Calculated properties

A slab model of the (110) surface of Au₂AgZn (thickness ~10 Å, Cu replacing the outermost Ag atoms) was studied in r2SCAN (remark: doubtful), where its work function equals 4.62 eV.

A free-standing 2D crystal of CaI₂ [R3̄m] (1L) was studied in HLE17, where its ionization potential equals 8.26 eV.

Within r2SCAN, Y₅Pd₄Ga(110) [P4/mmm] (d_slab = 9.8 Å) is found to have a density of states within about 0.2 eV of the Fermi level of 0.570 states/eV per atom.

MgZrRh(100) [P4/nmm] (d_slab = 16.2 Å) was studied in HSE12s (remark: doubtful: it includes the strain energy of another functional's geometry), where its surface energy equals 1.85 J/m².

Within HSE06, LaAsS [Pnma] is found to have a computed gap between filled and empty levels of 0.026 eV.

Within r2SCAN, La₅GaSe₄(100) [I4/m] (d_slab = 14.4 Å) is found to have a work function of 2.43 eV.

Within SevenNet-l3i5 (machine-learned potential), a neutral nitrogen vacancy in HfZrSnN [P6̄m2] (32-atom cell, chemical potentials of the pure elements) is found to have a formation energy of 3.86 eV.

CaRhP [P2₁3] was studied in r2SCAN, where its formation energy equals -1.16 eV per atom.